DFT results

According to DFT (PBE), BaNpO₃ in Pnma has a volume of 17 Å³/atom.